{"compound": "HZO (HfZrO4)", "space_group": "Pc, no. 7", "system": "substitutional Sb impurity at the Hf site (SbHf), polar orthorhombic phase, Hf and Zr in alternate (001) planes, charge 0, spin 1/2, about C1 symmetry, nucleus: O with 1 Sb at 2.04 Å, 1 Hf at 2.13 Å and 1 Zr at 2.17 Å, 2.04 Å from the atom with the most spin", "method": "HSE06", "remark": "this charge is never the stable one", "isotropic ¹⁷O hyperfine constant A_iso [MHz]": -87.1, "anisotropic part b of the ¹⁷O hyperfine interaction (A∥ = a_iso + 2b) [MHz]": -21.6, "oxygen-17 quadrupole coupling constant (QCC) [MHz]": -4.50, "EFG asymmetry parameter η": 0.69, "N↑ − N↓ in the atom's Voronoi cell [electrons]": 0.129, "spin-up minus spin-down s occupation in the atom's PAW sphere [electrons]": 0.011}
{"compound": "baddeleyite-type hafnium oxide", "system": "Zr–W defect pair (ZrHf–WHf), charge +1, spin 1/2, about C1 symmetry, nucleus: Zr with 7 O at 2.04 to 2.29 Å, part of the defect, 3.45 Å from the atom with the most spin", "method": "HSE06", "remark": "hardly checked against measurements for such a metal; the isotropic part lacks core polarization", "Zr-91 spin-dipolar hyperfine constant A_dip (A∥ = A_iso + 2A_dip) [MHz]": -0.22}